Zr₂TiAl₃ [P6₃/mmc, no. 194] was studied in r²SCAN, where its Im ε_inter at ħω = 3 eV equals 14 and its Im ε_inter at ħω = 5 eV equals 8.6. Within r²SCAN, AlSnTaO₆ [P3̄1c, no. 163] is found to have a per-atom electron population of the occupied Al(3p) states of 0.6, a centroid of the occupied Al 3p PDOS (E_VBM = 0) of -3.89 eV, a per-atom electron population of the occupied Sn(5s) states of 0.6, a centroid of the occupied Sn 5s PDOS (E_VBM = 0) of -6.82 eV, a per-atom electron population of the occupied Sn(5p) states of 0.9 and a centroid of the occupied Sn 5p PDOS (E_VBM = 0) of -4.31 eV. Within r²SCAN, Ti₄NbRh₃ [P4/mmm, no. 123] is found to have an Im ε_inter at ħω = 0.5 eV of 85, an Im ε_inter at ħω = 0.75 eV of 60, an Im ε_inter at ħω = 1 eV of 48, an Im ε_inter at ħω = 1.25 eV of 37, an Im ε_inter at ħω = 1.5 eV of 25 and an Im ε_inter at ħω = 2 eV of 18. Rb2NaOBr [P4/mmm] was studied in r²SCAN+rVV10, where its Vzz(Br) equals -4.01 ×10²¹ V/m², its asymmetry parameter of the electric field gradient at Br equals 0.00, its magnitude of e²qQ/h at the Br site equals 29.9 MHz and its highest NQR transition frequency for Br equals 15.0 MHz. Within r²SCAN+U, Zn₂FeAl₃O₈ [R3̄m, no. 166] is found to have a volume per atom of 10 Å³/atom. Within r²SCAN, Hg-1223 (Ba₂Ca₂Cu₃HgO₈) is found to have an elastic constant C11 of 217 GPa, an elastic constant C12 of 99.2 GPa, an elastic constant C13 of 37.7 GPa, an elastic constant C33 of 136 GPa, an elastic constant C44 of 15.6 GPa and an elastic constant C66 of 83.4 GPa. Within r²SCAN, Zr₅GeSb₂ [I4/mcm, no. 140] is found to have a spectral reflectance R(λ) at 450 nm of 43 %, a spectral reflectance R(λ) at 550 nm of 44 %, a spectral reflectance R(λ) at 633 nm of 51 % and a spectral reflectance R(λ) at 650 nm of 51 %. Within r²SCAN, the 99Ru Mössbauer spectrum of Zr4Ru5In [P4/mmm] is found to have a mean IS (vs. metallic Ru) of -0.20 mm/s. Within r²SCAN, Y₃PtAg₂ [P3̄m1, no. 164] is found to have an average Bader volume of Y of 16.1 Å^3, an average Bader volume of Pt of 33.6 Å^3 and an average Bader volume of Ag of 27.3 Å^3. Na₂BiNi₂O₆ [C2/m, no. 12] was studied in r²SCAN+U, where its magnetization M equals 0.0 μB/atom. Within r²SCAN+rVV10, K2CeYS4 [P2/m] is found to have an energy above the ground-state hull of 7 meV atom⁻¹, an atomization energy per atom of 5.02 eV atom⁻¹ and a ρ_calc of 3.38 g cm⁻³. Within r²SCAN+rVV10, Ti₃NbS₈ [R3̄m, no. 166] is found to have a per-atom electron population of the occupied Ti(3d) states of 2.7, a per-atom electron population of the occupied Nb(4d) states of 3.8, a per-atom electron population of the occupied S(3p) states of 4.5 and a S 3p-band center vs. EF (occupied states) of -3.36 eV. Within r²SCAN, V₄Rh₄Ir₅ [I4/m, no. 87] is found to have a V 3d PDOS at EF (states/eV/V atom) of 1.09, a Rh 4d PDOS at EF (states/eV/Rh atom) of 0.72 and an Ir 5d PDOS at EF (states/eV/Ir atom) of 0.53. Within r²SCAN+U, AcFe3(BO3)4 [R32] is found to have a volume per atom of 11 Å³/atom. Within r²SCAN, BaZn2Ge2 [I4/mmm] is found to have a g(EF) of 0.31 per eV per atom. Within r²SCAN+U, MnP₃O₉ [P2₁2₁2₁, no. 19] is found to have a ΔEf of -2.3 eV atom⁻¹.